ordered Ta<sub>0.5</sub>Nb<sub>1.5</sub>BC (Cm) by r²SCAN (remark: doubtful: the cell and its end members may not have kept one structure) → ΔH<sub>mix</sub> relative to TaNb<sub>3</sub>B<sub>4</sub> (Cm) and TaNb<sub>3</sub>C<sub>4</sub> (Cm) 402.6 meV atom⁻¹
Nb<sub>3</sub>TaB<sub>3</sub>C (Cm) by PET-OMat-S (machine-learned potential) (remark: doubtful: the cell and its end members may not have kept one structure) → ΔH<sub>mix</sub> relative to TaNb<sub>3</sub>B<sub>4</sub> (Cm) and TaNb<sub>3</sub>C<sub>4</sub> (Cm) 178.1 meV atom⁻¹